{"formula": "adsorbate-free Au(111) surface", "case": "ordered monolayer of the sulfonic acid C8H18O3S (R-SO3H → RSO3* + ½ H2, R = octyl), 3.92 molecules per nm², 2 per cell", "xc": "BEEF-vdW on rev-vdW-DF2 geometries", "remark": "not checked against measurements; without the herringbone reconstruction", "energy change per molecule on reaction of the gas with the uncoated surface (negative if energy is released) [eV]": -0.27, "work function of the unfunctionalized surface [eV]": 5.39}
{"formula": "adsorbate-free Al(111) surface", "case": "ordered monolayer of the carboxylic acid C8H8O2 (R-COOH → RCOO* + ½ H2, R = benzyl), 4.15 molecules per nm², 2 per cell", "xc": "r²SCAN+rVV10 on rev-vdW-DF2 geometries", "remark": "not checked against measurements; a thicker slab binds a little more weakly", "energy change per molecule on reaction of the gas with the uncoated surface (negative if energy is released) [eV]": -2.18}
{"formula": "bare NiAl(110)", "case": "ordered monolayer of the phosphonic acid C10H6F17O3P (R-PO(OH)2 → RPO3* + H2, R = 1H,1H,2H,2H-perfluorodecyl), 3.46 molecules per nm², 2 per cell", "xc": "rev-vdW-DF2", "remark": "not checked against measurements", "energy change per molecule on reaction of the gas with the uncoated surface (negative if energy is released) [eV]": -2.82, "ΔE_rxn per unit area (vs uncoated surface + gas, negative if exothermic) [eV/nm²]": -9.8, "work function of the unfunctionalized surface [eV]": 4.92}
{"formula": "bare Ru(0001)", "case": "ordered monolayer of the thiol C18H38S (R-SH → RS* + ½ H2, R = octadecyl), 3.97 molecules per nm², 1 per cell", "xc": "BEEF-vdW on rev-vdW-DF2 geometries", "remark": "not checked against measurements", "energy change per molecule on reaction of the gas with the uncoated surface (negative if energy is released) [eV]": -2.88, "work function of the unfunctionalized surface [eV]": 5.23}
{"formula": "bare wurtzite ZnO(10-10)", "case": "ordered monolayer of the carboxylic acid C19H38O2 (R-COOH → RCOO* + H*, R = octadecyl, H* on a surface anion), 2.98 molecules per nm², 1 per cell", "xc": "rev-vdW-DF2", "remark": "not checked against measurements", "energy change per molecule on reaction of the gas with the uncoated surface (negative if energy is released) [eV]": -3.67, "ΔE_rxn per unit area (vs uncoated surface + gas, negative if exothermic) [eV/nm²]": -11.0}
{"formula": "adsorbate-free RuO₂(110)", "case": "ordered monolayer of C6H6O (R-OH → RO* + H*, R = phenyl, H* on a surface anion), 3.4 molecules per nm², 2 per cell", "xc": "r²SCAN+rVV10 on rev-vdW-DF2 geometries", "remark": "not checked against measurements; r2SCAN+rVV10's magnetism here may be an artefact; without spin, though the layer may be magnetic", "energy change per molecule on reaction of the gas with the uncoated surface (negative if energy is released) [eV]": -2.28}
{"formula": "bare β-Ga2O3(010)", "case": "ordered monolayer of the phosphonic acid C12H27O3P (R-PO(OH)2 → RPO3H* + H*, R = dodecyl, H* on a surface anion), 2.91 molecules per nm², 2 per cell", "xc": "BEEF-vdW on rev-vdW-DF2 geometries", "remark": "not checked against measurements; the uncoated surface has a lower, rebuilt form; protons moved, so the layer isn't quite the equation's product; includes a rearrangement of the surface", "energy change per molecule on reaction of the gas with the uncoated surface (negative if energy is released) [eV]": -3.95}
{"formula": "clean rutile TiO₂(110)", "case": "ordered monolayer of the amine C10H6F17N (R-NH2 → RNH2*, R = 1H,1H,2H,2H-perfluorodecyl), 2.61 molecules per nm², 1 per cell", "xc": "rev-vdW-DF2", "remark": "not checked against measurements; sensitive to the slab's thickness", "energy change per molecule on reaction of the gas with the uncoated surface (negative if energy is released) [eV]": -2.03, "ΔE_rxn per unit area (vs uncoated surface + gas, negative if exothermic) [eV/nm²]": -5.3}
{"formula": "bare WC(0001), ending in W", "case": "ordered monolayer of the phosphonic acid C12H27O3P (R-PO(OH)2 → RPO3H* + ½ H2, R = dodecyl), 3.9 molecules per nm², 2 per cell", "xc": "r²SCAN+rVV10 on rev-vdW-DF2 geometries", "remark": "not checked against measurements", "energy change per molecule on reaction of the gas with the uncoated surface (negative if energy is released) [eV]": -3.71, "work function of the unfunctionalized surface [eV]": 5.15}
{"formula": "bare monoclinic WO3(001)", "case": "ordered monolayer of the thiol C7H8S (R-SH → RS* + H*, R = benzyl, H* on a surface anion), 3.69 molecules per nm², 2 per cell", "xc": "BEEF-vdW on rev-vdW-DF2 geometries", "remark": "not checked against measurements; protons moved, so the layer isn't quite the equation's product", "energy change per molecule on reaction of the gas with the uncoated surface (negative if energy is released) [eV]": -0.93}
{"formula": "unpassivated (001) face of β-Mo₂N", "case": "ordered monolayer of the phosphonic acid C12H27O3P (R-PO(OH)2 → RPO3H* + ½ H2, R = dodecyl), 3.69 molecules per nm², 2 per cell", "xc": "optB88-vdW on rev-vdW-DF2 geometries", "remark": "not checked against measurements; r2SCAN+rVV10's magnetism here may be an artefact; the uncoated surface has a lower, rebuilt form; protons moved, so the layer isn't quite the equation's product", "energy change per molecule on reaction of the gas with the uncoated surface (negative if energy is released) [eV]": -4.60}
{"formula": "adsorbate-free Pt(111) surface", "case": "ordered monolayer of the alcohol C10H5F17O (R-OH → RO* + ½ H2, R = 1H,1H,2H,2H-perfluorodecyl), 3.75 molecules per nm², 1 per cell", "xc": "optB88-vdW on rev-vdW-DF2 geometries", "remark": "not checked against measurements", "energy change per molecule on reaction of the gas with the uncoated surface (negative if energy is released) [eV]": -0.71}
{"formula": "adsorbate-free RuAl(110)", "case": "ordered monolayer of the sulfonic acid C4H10O3S (R-SO3H → RSO3* + ½ H2, R = butyl), 3.99 molecules per nm², 1 per cell", "xc": "rev-vdW-DF2", "remark": "not checked against measurements; r2SCAN+rVV10's magnetism here may be an artefact", "energy change per molecule on reaction of the gas with the uncoated surface (negative if energy is released) [eV]": -1.88, "ΔE_rxn per unit area (vs uncoated surface + gas, negative if exothermic) [eV/nm²]": -7.5, "work function of the unfunctionalized surface [eV]": 4.96}
{"formula": "bare tetragonal SrTiO3(001), TiO2-ended", "case": "ordered monolayer of the carboxylic acid C11H5F17O2 (R-COOH → RCOO* + H*, R = 1H,1H,2H,2H-perfluorodecyl, H* on a surface anion), 2.2 molecules per nm², 2 per cell", "xc": "rev-vdW-DF2", "remark": "not checked against measurements", "energy change per molecule on reaction of the gas with the uncoated surface (negative if energy is released) [eV]": -2.69, "ΔE_rxn per unit area (vs uncoated surface + gas, negative if exothermic) [eV/nm²]": -5.9}
{"formula": "adsorbate-free TiC(100)", "case": "ordered monolayer of the thiol C10H5F17S (R-SH → RS* + ½ H2, R = 1H,1H,2H,2H-perfluorodecyl), 3.57 molecules per nm², 2 per cell", "xc": "BEEF-vdW on rev-vdW-DF2 geometries", "remark": "not checked against measurements", "energy change per molecule on reaction of the gas with the uncoated surface (negative if energy is released) [eV]": -1.34, "work function of the unfunctionalized surface [eV]": 4.63}
{"formula": "hydroxylated (0001) surface of α-quartz SiO₂ (geminal silanols, 9.7 OH/nm²)", "case": "ordered monolayer of the silanetriol C6H3F5O3Si (O-H* + R-Si(OH)3 → O-Si(OH)2R* + H2O, R = pentafluorophenyl), 3.25 molecules per nm², 2 per cell", "xc": "rev-vdW-DF2", "remark": "not checked against measurements; the silanes aren't cross-linked; includes a rearrangement of the surface", "energy change per molecule on reaction of the gas with the uncoated surface (negative if energy is released) [eV]": -0.57, "ΔE_rxn per unit area (vs uncoated surface + gas, negative if exothermic) [eV/nm²]": -1.8}
{"formula": "adsorbate-free Mo(110) surface", "case": "ordered monolayer of the thiol C11H25NS (R-SH → RS* + ½ H2, R = 11-aminoundecyl), 3.58 molecules per nm², 1 per cell", "xc": "optB88-vdW on rev-vdW-DF2 geometries", "remark": "not checked against measurements", "energy change per molecule on reaction of the gas with the uncoated surface (negative if energy is released) [eV]": -3.80}
{"formula": "adsorbate-free Cu(100) surface", "case": "ordered monolayer of the sulfonic acid C4H10O3S (R-SO3H → RSO3* + ½ H2, R = butyl), 4.51 molecules per nm², 2 per cell", "xc": "optB88-vdW on rev-vdW-DF2 geometries", "remark": "not checked against measurements", "energy change per molecule on reaction of the gas with the uncoated surface (negative if energy is released) [eV]": -1.89}
{"formula": "adsorbate-free Ni(111) surface", "case": "ordered monolayer of the phosphonic acid C12H11O3P (R-PO(OH)2 → RPO3H* + ½ H2, R = biphenyl-4-yl), 3.85 molecules per nm², 2 per cell", "xc": "optB88-vdW on rev-vdW-DF2 geometries", "remark": "not checked against measurements", "energy change per molecule on reaction of the gas with the uncoated surface (negative if energy is released) [eV]": -2.52}
{"formula": "clean rutile SnO₂(110)", "case": "ordered monolayer of the phosphonic acid C11H26NO3P (R-PO(OH)2 → RPO3H* + H*, R = 11-aminoundecyl, H* on a surface anion), 2.33 molecules per nm², 1 per cell", "xc": "BEEF-vdW on rev-vdW-DF2 geometries", "remark": "not checked against measurements; sensitive to the slab's thickness; protons moved, so the layer isn't quite the equation's product", "energy change per molecule on reaction of the gas with the uncoated surface (negative if energy is released) [eV]": -3.84}
{"formula": "bare α-Al2O3(1-102)", "case": "ordered monolayer of the amine C12H27N (R-NH2 → RNH2*, R = dodecyl), 2.74 molecules per nm², 2 per cell", "xc": "rev-vdW-DF2", "remark": "not checked against measurements", "energy change per molecule on reaction of the gas with the uncoated surface (negative if energy is released) [eV]": -2.66, "ΔE_rxn per unit area (vs uncoated surface + gas, negative if exothermic) [eV/nm²]": -7.3}
{"formula": "bare Ag(111)", "case": "ordered monolayer of the carboxylic acid C7HF5O2 (R-COOH → RCOO* + ½ H2, R = pentafluorophenyl), 3.47 molecules per nm², 2 per cell", "xc": "rev-vdW-DF2", "remark": "not checked against measurements", "energy change per molecule on reaction of the gas with the uncoated surface (negative if energy is released) [eV]": -0.71, "ΔE_rxn per unit area (vs uncoated surface + gas, negative if exothermic) [eV/nm²]": -2.5, "work function of the unfunctionalized surface [eV]": 4.78}
{"formula": "adsorbate-free W(110) surface", "case": "ordered monolayer of the alcohol C10H5F17O (R-OH → RO* + ½ H2, R = 1H,1H,2H,2H-perfluorodecyl), 2.83 molecules per nm², 1 per cell", "xc": "r²SCAN+rVV10 on rev-vdW-DF2 geometries", "remark": "not checked against measurements", "energy change per molecule on reaction of the gas with the uncoated surface (negative if energy is released) [eV]": -2.51, "work function of the unfunctionalized surface [eV]": 5.03}
{"formula": "bare TiN(100)", "case": "ordered monolayer of the alcohol C10H5F17O (R-OH → RO* + ½ H2, R = 1H,1H,2H,2H-perfluorodecyl), 3.2 molecules per nm², 2 per cell", "xc": "rev-vdW-DF2", "remark": "not checked against measurements", "energy change per molecule on reaction of the gas with the uncoated surface (negative if energy is released) [eV]": -1.93, "ΔE_rxn per unit area (vs uncoated surface + gas, negative if exothermic) [eV/nm²]": -6.2, "work function of the unfunctionalized surface [eV]": 3.18}
{"formula": "adsorbate-free Ir(111) surface", "case": "ordered monolayer of the carboxylic acid C7HF5O2 (R-COOH → RCOO* + ½ H2, R = pentafluorophenyl), 3.14 molecules per nm², 2 per cell", "xc": "r²SCAN+rVV10 on rev-vdW-DF2 geometries", "remark": "not checked against measurements; a thicker slab probably binds a little more strongly", "energy change per molecule on reaction of the gas with the uncoated surface (negative if energy is released) [eV]": -1.49}
{"formula": "adsorbate-free MgO(100)", "case": "ordered monolayer of the thiol C8H18S (R-SH → RS* + H*, R = octyl, H* on a surface anion), 3.25 molecules per nm², 2 per cell", "xc": "optB88-vdW on rev-vdW-DF2 geometries", "remark": "not checked against measurements; protons moved, so the layer isn't quite the equation's product", "energy change per molecule on reaction of the gas with the uncoated surface (negative if energy is released) [eV]": -1.43}
{"formula": "adsorbate-free Rh(111) surface", "case": "ordered monolayer of the carboxylic acid C11H5F17O2 (R-COOH → RCOO* + ½ H2, R = 1H,1H,2H,2H-perfluorodecyl), 2.3 molecules per nm², 1 per cell", "xc": "r²SCAN+rVV10 on rev-vdW-DF2 geometries", "remark": "not checked against measurements", "energy change per molecule on reaction of the gas with the uncoated surface (negative if energy is released) [eV]": -1.69, "work function of the unfunctionalized surface [eV]": 5.24}
{"formula": "clean Ta-terminated θ-TaN(0001)", "case": "ordered monolayer of the thiol C10H5F17S (R-SH → RS* + ½ H2, R = 1H,1H,2H,2H-perfluorodecyl), 3.84 molecules per nm², 2 per cell", "xc": "r²SCAN+rVV10 on rev-vdW-DF2 geometries", "remark": "not checked against measurements; the uncoated surface has a lower, rebuilt form", "energy change per molecule on reaction of the gas with the uncoated surface (negative if energy is released) [eV]": -4.07}
{"formula": "pristine (-111) facet of monoclinic-phase HfO₂", "case": "ordered monolayer of the phosphonic acid C7H9O3P (R-PO(OH)2 → RPO3H* + H*, R = benzyl, H* on a surface anion), 4.58 molecules per nm², 2 per cell", "xc": "BEEF-vdW on rev-vdW-DF2 geometries", "remark": "not checked against measurements; a proton has passed between the heads, so the equation gives their average form", "energy change per molecule on reaction of the gas with the uncoated surface (negative if energy is released) [eV]": -2.21}
{"formula": "adsorbate-free Pd(111) surface", "case": "ordered monolayer of the thiol C4H10S (R-SH → RS* + ½ H2, R = butyl), 4.36 molecules per nm², 2 per cell", "xc": "BEEF-vdW on rev-vdW-DF2 geometries", "remark": "not checked against measurements; r2SCAN+rVV10's magnetism here may be an artefact", "energy change per molecule on reaction of the gas with the uncoated surface (negative if energy is released) [eV]": -1.22, "work function of the unfunctionalized surface [eV]": 5.47}